Formula	System	Theory	Remark	Result
InGaZnO4 with an amorphous structure	O atom (bonded to 1 In, 1 Ga and 2 Zn; 3.43 Å from the defect) at an O vacancy (charge +2; the missing O was bonded to 1 Ga and 3 Zn; nearest metals Zn at 2.1 Å, Zn at 2.6 Å, Zn at 2.7 Å, Ga at 2.9 Å and In at 3.5 Å)	HSE06 on r2SCAN geometries	such values missed their lab check; a learned potential made the glass	C_Q(¹⁷O) 2.02 MHz
fluorinated β-Ga2O3(010) (rearranged, terminal + bridging F) with 4.4 HF/nm² adsorbed	surface unit cell of 1.37 nm²	r2SCAN+rVV10	a rebuilt layer, which a real surface needn't reach; from a provisional projection	mean F-Ga ICOHP (added F bonded to 1 Ga and 1 H) -3.79 eV; mean F-Ga bond order ICOBI (added F bonded to 1 Ga and 1 H) 0.32; mean F-H ICOHP (added F bonded to 1 Ga and 1 H) -7.66 eV; mean F-H bond order ICOBI (added F bonded to 1 Ga and 1 H) 0.51
O vacancy near the interface of SiO2 on polar 4H-SiC surfaces	d = 5.0 Å into a-SiO2 from interface 1, 4H-SiC(0001) Si face / a-SiO2, 2 Si nearest neighbors	HISS	one site in one model; the same calculation in HSE06 missed its lab check	effective correlation energy U_eff at charge state +1 -1.29 eV
an isolated pair of neutral Si and Cl atoms	lowest electronic state found	scalar-relativistic r2SCAN	-	energy of the HOMO with the atoms 0.4 Å apart -5.99 eV; energy of the HOMO with the atoms 0.45 Å apart -5.67 eV; energy of the HOMO with the atoms 0.5 Å apart -4.88 eV; energy of the HOMO with the atoms 0.6 Å apart -5.19 eV; energy of the HOMO with the atoms 0.7 Å apart -3.54 eV; energy of the HOMO with the atoms 0.8 Å apart -2.26 eV